Calculated properties

* the reaction CHCCHCC* → CCCHCC* + H* on Al/Co-terminated CoAl(110) precovered with 4.4 O per nm², 0.91 nm² cell: harmonic transition-state theory on RPBE//rev-vdW-DF2 (remark: the layer rearranges into a lower form than its reference; counts from the reactant's rearranged layer) log10 of the forward rate constant in s⁻¹ (200 °C) 5.4, log10 of the forward rate constant in s⁻¹ (300 °C) 6.8, log10 of the forward rate constant in s⁻¹ (400 °C) 7.8, log10 of the backward rate constant in s⁻¹ (300 °C, per site at unit coverages) 5.0
* adsorbed Al(CH₃)₂Cl on the aluminum-terminated (100) surface of RuAl already bearing 1.9 PF₃ per square nanometer, simulation cell of 1.07 nm² in the surface plane: r²SCAN+rVV10//rev-vdW-DF2 (remark: the same calculation in rev-vdW-DF2 missed its lab check on clean surfaces; an adsorbed state may be short-lived) adsorption energy (negative if bound) -2.19 eV, change in adsorption energy from the clean surface (positive if weaker) -0.24 eV
* periclase (MgO), gallium-gallium pair (Ga(Mg)–Ga(Mg)), spin-1/2 defect with charge -1, near-C_2h configuration: hybrid DFT (HSE06) (remark: this charge is never the stable one) net spin on all the Ga atoms 0.52 electrons, net spin on all the Mg atoms 0.02 electrons, net spin on all the O atoms 0.46 electrons
* HfO₂:Sn (6.25 cat%) in the monoclinic P21/c phase, film constrained in plane to the (001) net of the polar phase, biaxially strained by 0%, own lowest-energy orientation, alloy modeled by one Hf₃₀Sn₂O₆₄ SQS: r²SCAN+rVV10 monoclinic angle 98.5 degrees, volume per cation site 34.03 Å³, mean in-plane stress (positive if tensile) -0.4 GPa
* amorphous phase of InGaZnO₄ (3 K/ps quench), O atom (bonded to 1 In, 1 Ga and 1 Zn at 1.80 to 2.12 Å), sample 6, generated by quenching, no defect introduced: LAK on r²SCAN geometries (remark: such values missed their lab check; a learned potential made the glass) quadrupole coupling C_Q of ¹⁷O 4.37 MHz
* Al substituting for Co at the coincidence interface of B20 CoSi(001) with O-terminated α-quartz SiO2(0001), substituting for Co 1.7 Å from the interface plane, one solute atom per 1.54 nm², matched at 8:7 surface cells, rotated by 0°, SiO2 strained by 2.9% and 1.8%: DFT (r2SCAN) (remark: not checked against measurements; an idealized interface, with no sites tried inside the SiO2; the partner has distorted; r2SCAN probably overstates its magnetism; the host has moments that may be an artifact; the interface was relaxed in a higher electronic state) segregation energy from a substitutional site in bulk CoSi (negative if bound) -2.18 eV
* amorphous indium-zinc oxide (1:2 In:Zn), Zn atom (bonded to 4 O at 1.93 to 2.03 Å), sample 6, generated by quenching, no defect introduced: LAK on r²SCAN geometries (remark: such values missed their lab check; a learned potential made the glass) quadrupole coupling C_Q of ⁶⁷Zn 17.7 MHz
* reaction Si2H6* → 2 SiH3* on Si-terminated C54-TiSi2(111) precovered with 5.9 I per nm², simulation cell of 1.36 nm² in the surface plane: RPBE//rev-vdW-DF2 (remark: the surface itself rearranges; the layer has a lower arrangement that the search missed; the saddle has no imaginary mode on a rigid slab; the layer rearranges into a higher form than its reference, and a lower one may exist) reverse activation barrier from the separately adsorbed products 1.68 eV
* MoCl₅* → MoCl₄* + Cl* on Mo(321) precovered with 5.4 Al/nm², simulation cell of 1.11 nm² in the surface plane: harmonic transition-state theory on RPBE//rev-vdW-DF2 (remark: it may split as it lands; may be too fast, as any rise to the separated fragments isn't counted) log10 of the forward rate constant in s⁻¹ (200 °C) 12.9, log10 of the forward rate constant in s⁻¹ (300 °C) 12.8, log10 of the forward rate constant in s⁻¹ (400 °C) 12.8
* rutile SnO2 (P42/mnm), Bi on Sn's site, net spin 1 μB at charge 0 and 0 μB at charge -1: HISS (remark: such values missed their lab check) emission width at 0 K (hole capture at charge -1) 0.55 eV
* wurtzite AlN (P6₃mc, no. 186), zinc-vacancy pair (Zn(Al)–V(N)), charge -1, spin 1/2, about Cs symmetry, nucleus: Al with 3 N at 1.90 to 1.94 Å, 3.11 Å from the atom with the most spin, mean of 2 alike: hybrid DFT (HSE06) quadrupole coupling eQVzz/h of ²⁷Al 6.42 MHz, field-gradient asymmetry η 0.17, net spin on the atom (in its Voronoi cell) 0.168 electrons, net s spin on the atom (in its PAW sphere) 0.015 electrons, net p spin on the atom (in its PAW sphere) 0.030 electrons, net d spin on the atom (in its PAW sphere) 0.013 electrons
* Si vacancy with added H near the interface of SiO2 on Si(001) (model 2), at a depth of 2.7 Å in the Si from interface 1: DFT (r2SCAN) (remark: one site in one model; one charge is only metastable; the same calculation in HSE06 missed its lab check) transition level above valence band of Si (+1/0) -0.21 eV
* (110)-oriented silicon in which every top surface atom carries one H atom, etch step (*Si)(*SiH)2Si• + C2F6(g) → (*Si)(*SiH)2SiF + CF3(CF2)(g) (the dangling bond taking F from C2F6), periodic slab with a lateral area of 1.25 nm²: HSE06-D3(BJ)//r²SCAN+rVV10 with a ωB97M-V cluster correction (remark: not checked against measurements) adsorption energy before reaction (negative if bound) -0.15 eV, reaction energy (from the separated reactants to the separated products) -0.42 eV, reaction energy (from the separated reactants to the adsorbed products, before desorption) -0.63 eV, desorption energy of the gaseous product 0.21 eV
* interstitial fluorine near the interface between amorphous HfO₂ and the underlying amorphous InGaZn₄O₇, 0.4 Å inside a-InGaZn₄O₇ from interface 2, Hf coordination number 2 (q = +1) and 1 (q = -1): TASK (remark: one site in one model; shallow levels aren't counted; includes a wider rearrangement of the stack; the defect moves or rebonds away from this site; its depth differs with its charge) stable charge with the Fermi level at the VBM of amorphous InGaZn4O7 1 e, stable charge with the Fermi level at the CBM of amorphous InGaZn4O7 -1 e
* Zn_3 cluster on monolayer MoS₂, unreacted adsorbed state: rev-vdW-DF2 (remark: the same calculation in r2SCAN+rVV10 missed its lab check; the heaped form may be barely stable, or a saddle) energy of the heaped or upright form less the flat-lying form 0.33 eV
* fluorinated monoclinic HfO2(-111), with 18.3 F per nm², then modified (O replaced by 2 F: 2.3 per nm²), recoil ejection of HfF2 from the surface, center-of-mass impulse on HfF₂ along the outward normal, with its Hf atom 1.52 Å below the highest atom and 5 Hf-F bonds to the substrate, cell area 1.31 nm², T = 0 K: DFT (r2SCAN) (remark: not checked against measurements) frozen-atom removal energy (to take neutral HfF2 far away with every atom frozen) 15.60 eV
* amorphous In-Ga oxide (In:Ga = 1:2), Ga atom (bonded to 5 O at 1.87 to 2.13 Å), defect-free, quenched sample 3: r²SCAN with semicore states (remark: such values missed their lab check; a learned potential made the glass) quadrupole coupling C_Q of ⁷¹Ga -18.9 MHz
* V_Ga close to the coherent Al₀.₅Ga₀.₅N/GaN(0001) heterointerface, Al₀.₅Ga₀.₅N strained to GaN, 1.6-Å depth in GaN relative to interface 2, (000-1) (N-polar) GaN face adjoining Al₀.₅Ga₀.₅N, bonded to 4 N atoms: hybrid DFT (HSE06) (remark: one site in one model; this method missed its lab check) vertical level above valence band of GaN (charge -2 to -3) 2.95 eV, relaxation energy after the vertical transition (charge -2 to -3) 0.72 eV, vertical level above valence band of GaN (charge -3 to -2) 1.65 eV, relaxation energy after the vertical transition (charge -3 to -2) 0.58 eV, mass-weighted displacement ΔQ between the charge states (-2/-3) 1.8 amu^½ Å
* gaseous FeH(CO)4, name: tetracarbonylhydridoiron: binary-encounter-Bethe (BEB) theory on G0W0 levels//ωB97X-D3(BJ) (remark: not checked against measurements) electron-impact ionization rate coefficient (Maxwellian electrons, kT = 2 eV) 3.5e-16 m³/s, electron-impact ionization rate coefficient (Maxwellian electrons, kT = 3 eV) 2.5e-15 m³/s, electron-impact ionization rate coefficient (Maxwellian electrons, kT = 5 eV) 1.6e-14 m³/s, electron-impact ionization rate coefficient (Maxwellian electrons, kT = 10 eV) 9e-14 m³/s
* reaction Si2H6* → SiH3SiH2* + H* on Si-terminated MnP-type RhSi(011) (axes b < a < c) precovered with 4.4 PF3 per nm², simulation cell of 1.58 nm² in the surface plane: rev-vdW-DF2 (remark: this method missed its lab check on clean surfaces' barriers; the clean surface was searched harder than the layer; it binds differently on the clean surface) energy of the transition state less that on the clean surface, both relative to the gas 0.64 eV
* bare Ru(0001), band of the skeletal bend at N bonded to two C, Ru and Ta (mixed with the Ta-N stretch of N bonded to two C, Ru and Ta; rock of CH3 bonded to N; the higher in wavenumber of 2 such; 2 modes per cell) at the reacting site after the step Ta(NMe2)5 → Ta(NMe2)4* + NMe2*, 1.0 nm² cell: DFT (PBEsol) (remark: such values missed their lab check in r2SCAN+rVV10; another conformer than in r2SCAN+rVV10; the product may have lower forms) harmonic wavenumber (intensity-weighted mean) 520 cm-1
* cubic Y₂O₃, hafnium-oxygen pair (Hf(Y)–Oᵢ), charge 0, spin 1/2, on the Y site with 6 O at a mean 2.28 Å, about C1 symmetry, nucleus: O with 1 O at 2.16 Å, 1 Hf at 2.18 Å and 3 Y at 2.27 to 2.49 Å, 2.16 Å from the atom with the most spin: r²SCAN on HSE06 geometries (remark: this charge is never the stable one; in a test radical the isotropic part was over 25% off the all-electron value) isotropic ¹⁷O hyperfine coupling a -83.0 MHz, axial ¹⁷O hyperfine coupling b (A∥ = a + 2b) -55.7 MHz
* shorted FeCAP made of (001)-oriented Pca21 Hf₀.₅Zr₀.₅O₂ and Mo(110) electrodes, 8 cation planes thick, ordered alloy, bcc Mo strained to fit the film, single domain, polarization counted from cubic fluorite, with Ge in place of all the outermost cations at its top interface, polarized toward the top interface, at the interface that the polarization points toward: r²SCAN+rVV10 (remark: not checked against measurements; an interface reacted) areal density of contacts from the film's O to the electrode's Mo 17.7 per nm², shortest length of contacts from the film's O to the electrode's Mo 1.99 Å, mean length of contacts from the film's O to the electrode's Mo 2.12 Å, areal density of contacts from the film's Ge to the electrode's Mo 17.7 per nm², shortest length of contacts from the film's Ge to the electrode's Mo 2.48 Å, mean length of contacts from the film's Ge to the electrode's Mo 2.85 Å
* amorphous indium-zinc oxide (5:1 In:Zn), O atom (neighbours In at 2.10 Å (which has 5 O), In at 2.11 Å (6 O), In at 2.15 Å (5 O)), sample 7, generated by quenching, no defect introduced, smeared by 1 eV, energy axis anchored to the peak position measured for ZnO: r²SCAN with half a core hole (remark: such values missed their lab check; a learned potential made the glass) onset of the O K-edge absorption (where the cross-section reaches 0.25 Mb) 530.85 eV, centroid of the O K-edge absorption (over 528 to 548 eV) 538.36 eV, peak energy of the O K-edge absorption (1st of 4 peaks) 533.0 eV, peak energy of the O K-edge absorption (2nd of 4 peaks) 537.8 eV, peak energy of the O K-edge absorption (3rd of 4 peaks) 543.8 eV, peak energy of the O K-edge absorption (4th of 4 peaks) 546.8 eV
* O monovacancy near the interface of HfO₂-capped, Ga-terminated GaAs(001), 2.3 Å into the amorphous HfO2 from interface 2, the lower cation-terminated (001) face of GaAs against HfO2, at a site bonded to 3 Hf: hybrid DFT (HSE06) (remark: one site in one model) net spin moment (charge state 0) 0.00 μB, shortest distance across the vacancy, Hf-Hf (charge state 0) 3.33 Å
* VSi₂ (P6₂22, no. 180), interstitial phosphorus diffusion, phosphorus substitutes for and ejects a lattice silicon atom during migration, within the (001) plane, where diffusion is slowest: PBEsol + harmonic transition-state theory on rescaled r²SCAN geometries and vibrations (remark: not checked against measurements; one saddle of the network is mostly a move of host atoms, with an assumed prefactor; a lower path may have been missed; most of the impurity would be trapped at vacancies, so a measured diffusivity would be lower) log10 of the diffusivity in m²/s (100 °C) -24.3, log10 of the diffusivity in m²/s (400 °C) -16.2, log10 of the diffusivity in m²/s (800 °C) -12.5, activation energy of diffusion (Arrhenius slope at 400 °C) 1.33 eV, log10 of the diffusion prefactor D0 in m²/s (400 °C) -6.2
* adsorbate-free Co(0001), band of the bend of NH bonded to C and two Co (the 3rd highest in wavenumber of 3 such; one mode per cell) at the reacting site after the step aniline → NHPh* + H* (aniline dissociates at a bond to H), lateral cell size 0.8 nm²: DFT (PBEsol) (remark: not checked against measurements; the product may have lower forms) infrared intensity (per cell, field normal to the surface) 8.1 km/mol
* single As adatom on clean GaAs(110): transition-state theory on r²SCAN+rVV10 (remark: this method missed its lab check on barriers; the search for paths was incomplete; a lower route may have been missed) rate per path of hopping in the easiest direction (25 °C) 1e-05 s⁻¹, rate per path of hopping in the easiest direction (100 °C) 0.037 s⁻¹, rate per path of hopping in the easiest direction (250 °C) 420 s⁻¹, rate per path of hopping in the easiest direction (400 °C) 75000 s⁻¹
* aqueous peracetic acid–HF oxidation of the Si–Si bond of Si(SiH₃)₃–SiH₃ as a molecular model of silicon, 3 more explicit waters, c(etchant) = 1 mol/L, etchant preassembled, oxidation in multiple steps: ωB97M-V/C-PCM//B3LYP-D4 (remark: this method missed its lab check) Gibbs energy of the reactant complex relative to the separated reactants (25 °C) 32.5 kJ/mol, Gibbs energy of the first transition state relative to the separated reactants (Si-O forms and H transfer, 25 °C) 127.7 kJ/mol, Gibbs energy of the intermediate relative to the separated reactants (with the bond whole, 25 °C) 106.1 kJ/mol, Gibbs energy of the second transition state relative to the separated reactants (Si-O forms, Si-Si breaks, O-O breaks and H transfer, 25 °C) 120.5 kJ/mol, Gibbs energy of the product complex relative to the separated reactants (25 °C) -442.2 kJ/mol
* amorphous indium-gallium oxide (1:5 In:Ga), O atom (neighbours Ga at 1.87 Å (which has 3 O), Ga at 1.89 Å (5 O), In at 2.03 Å (5 O); 2.7 Å from the defect) at an O vacancy holding two H (charge 0; as two H on metals; the missing O was bonded to 3 Ga; nearest metals Ga at 1.9 Å, Ga at 1.9 Å, Ga at 2.1 Å, Ga at 3.1 Å and Ga at 3.6 Å): HSE06 ΔSCF on r²SCAN geometries (remark: not checked against measurements; a learned potential made the glass) core-level O 1s binding-energy shift (relative to its element's mean in the defect-free film) -0.41 eV
* the gas-phase ion-pair formation e⁻ + SnMe(NMe2) → SnMe⁻ + NMe2⁺ (rearranged) + e⁻: ωB97M-V//ωB97X-D3(BJ) (remark: not checked against measurements) thermochemical threshold energy at 0 K 7.60 eV
* TaIr (Pmma, no. 51): DFT (r2SCAN) (remark: not checked against measurements; the lattice has imaginary phonons at 295 K in one or more functionals) share of the projected density of states at the Fermi level (Ta s orbitals) 3 %, share of the projected density of states at the Fermi level (Ta p orbitals) 2 %, share of the projected density of states at the Fermi level (Ta d orbitals) 63 %, share of the projected density of states at the Fermi level (Ir s orbitals) 2 %, share of the projected density of states at the Fermi level (Ir p orbitals) 3 %, share of the projected density of states at the Fermi level (Ir d orbitals) 27 %